Computed values

Q: What does r2SCAN give for Bi₆MgO₄(PO₄)₄ [P-1, #2]?
A: The volume is 13.2 Å³/atom.

Task: estimate the r2SCAN result for MgWB₄ [Immm, #71].
Answer: partial DOS of W 5d states at EF per eV and W atom 0.73 and partial DOS of B 2p states at EF per eV and B atom 0.087

Q: What does r²SCAN+rVV10 give for CaMgBi [I4/mmm, #139]?
A: The CIELAB lightness L* is 73, the redness (a*) is -1, the b* (CIELAB color) is -2 and the chroma C* is 2.

Q: What does r2SCAN give for Mn₂NbAl [Fm-3m, #225] (remark: metallic, and in good metals electrons carry most of the heat)?
A: The bulk/shear modulus ratio is 1.61, the vl is 5.43 km s⁻¹, the shear-wave speed cs is 3.17 km s⁻¹, the vm is 3.51 km s⁻¹, the Debye temp. is 424 K and the minimum phonon thermal conductivity is 1.1 W/(m·K).